DFT results

- amorphous InGaZnO₄ cooled from the melt at 270 K/ps, O atom (bonded to 1 In, 1 Ga and 2 Zn; to 2 In and 2 Zn without the defect; 3.76 Å from the defect) at an O vacancy holding one H (charge -1; as H on metal; the missing O was bonded to 1 In, 1 Ga and 2 Zn; nearest metals Ga at 1.7 Å, Zn at 1.9 Å, In at 2.1 Å, Zn at 2.2 Å and Zn at 3.4 Å): DFT (r2SCAN) (remark: not checked against measurements; a learned potential made the glass; metals trap two of the electrons, and in HSE06 such forms are almost never as stable as charge +1; without the cell's charged background, about 0.2 eV higher per unit of positive charge; with the core hole its sign may differ) O 1s binding energy shift in the initial-state approximation, relative to the O mean in the pristine film -0.05 eV, initial-state contribution to the O 1s binding energy shift, referenced to the same atom with no defect present 0.23 eV
- the reaction SiH3CH3* → CH3* + SiH3* on Ni-terminated δ-Ni2Si(100) (axes b < a < c) precovered with 5.7 Cl per nm², 1.05 nm² cell: rev-vdW-DF2 (remark: not checked against measurements) reaction energy with each species adsorbed separately 0.16 eV
- regular Al-O bond near the interface of Al₂O₃ on As-terminated GaAs(001), 2.7 Å into the amorphous Al2O3 from interface 1, the upper As-terminated (001) face of GaAs against Al2O3, total charge 0, reaction: Al-O + H2 → Al-H + H-O: DFT (r2SCAN) (remark: one path at one site in one model; the bonds that change differ from those named; not checked against measurements) energy change from the isolated neutral site and gaseous H₂ to the initial state 0.31 eV, ETS − E(site⁰) − E(H₂, gas) 1.38 eV, energy change from the isolated neutral site and gaseous H₂ to the final state 0.58 eV
- elementary step CH₂CHCH* → CH₂CCH* + H* on RhAl(110) (Al/Rh termination, Al(CH₃) precoverage 5.9 nm⁻²), 1.01 nm² cell: r2SCAN+rVV10//rev-vdW-DF2 (remark: the same calculation in rev-vdW-DF2 missed its lab check on clean surfaces' barriers; the layer rearranges into a higher form than its reference, and a lower one may exist; an adsorbed state may be short-lived; the barrier may be far too high, as the path may not begin at the reactant's lowest pose; only an estimate, as no saddle converged) ETS − EIS, with the adsorbed reactant as initial state 1.23 eV